DFT results

When ordered Si0.5Ge0.25Sn0.25 in #115 (+0.75% biaxial strain in the (001) plane) is calculated with MACE-MPA-0 (machine-learned potential), the average volume per atom is 24.7 A^3/atom.